Crystal	Case	Functional	Minimum intermolecular Os–O distance [angstrom]
solid Os2(C5HF6N2)2(CO)6 (C5HF6N2 has SMILES FC(F)(F)c1cc(C(F)(F)F)[n-]n1)	molecular crystal, space group P-421m, Z = 2 in the primitive cell	rev-vdW-DF2	4.19